{"compound": "rock-salt ZrC", "space_group": "Fm-3m", "method": "DFT-r2SCAN", "density [g/cm³]": 6.55, "energy above competing phases [meV/atom]": -64, "cohesive energy [eV/atom]": 7.65, "states at Fermi level [per eV per atom]": 0.13, "experiment": "density 6730 kg/m³, cohesive energy 1530 kJ/mol (B1)"}
{"compound": "312 MAX phase Ti3GeC2", "method": "the RPA on formation and cohesion (on r2SCAN's orbitals)", "remark": "from hcp Ti", "formation energy by the RPA [eV per atom]": -0.89}
{"compound": "PtCaGe2", "space_group": "#71", "method": "DFT-r2SCAN", "density [g/cm³]": 8.03, "energy above competing phases [meV/atom]": -22, "cohesive energy [eV/atom]": 4.66, "states at Fermi level [per eV per atom]": 0.29}
{"compound": "GaInCu2S4", "space_group": "#82", "system": "light: lamp, lifetime: 1, gap: HSE06, bands: semilocal", "method": "AMSET (on r2SCAN's bands)", "mobility of electrons in the cell [cm²/(V s)]": 710.1, "mobility of holes in the cell [cm²/(V s)]": 31.1}
{"compound": "MgBeSi2P4", "space_group": "I-4", "method": "an optimally tuned hybrid", "calculated band gap [eV]": 2.1}
{"compound": "Zr2CuGeSi3", "space_group": "Cmcm", "system": "(010) surface", "method": "DFT-r2SCAN", "surface energy [J/m2]": 2.0}
{"compound": "HgBeSe2", "space_group": "I-42d", "method": "r2SCAN+rVV10", "bulk modulus [GPa]": 66}
{"compound": "Ru2Bi5O12", "space_group": "#12", "method": "DFT-r2SCAN", "shear modulus [GPa]": 44, "Young's modulus [GPa]": 118}
{"compound": "ZnZr2C", "space_group": "#63", "method": "DFT-r2SCAN", "formation energy [eV/atom]": -0.7}
{"compound": "L10 PtNi", "space_group": "#123", "system": "(001) slab", "method": "DFT-r2SCAN", "surface energy [J/m2]": 2.4}
{"compound": "Mo2LiO4", "space_group": "#74", "method": "r2SCAN+U", "largest atomic moment [μB]": 1.68, "magnetisation [T]": 0.00, "lead of parallel spins over the best other order [meV per magnetic atom]": -103.8}
{"compound": "Mg3Si2O9H4", "space_group": "#157", "method": "r2SCAN+rVV10", "net magnetic moment [μB/atom]": 0.0}
{"compound": "NbGaSr2O6", "space_group": "#87", "method": "DFT-r2SCAN", "net magnetic moment [μB/atom]": 0.0}
{"compound": "ZrGeO4", "space_group": "I41/a", "system": "substrate: sapphire(1-102)", "method": "DFT-r2SCAN", "strain at the best simple match to sapphire(1−102) [%]": 3.2}
{"compound": "LiSi3P3", "space_group": "#55", "method": "DFT-r2SCAN", "formation energy [eV/atom]": -0.3}
{"compound": "(CH6N3)(C3H2O5N5)·H2O", "space_group": "P-1", "method": "DFT-HSE06", "calculated band gap [eV]": 2.9}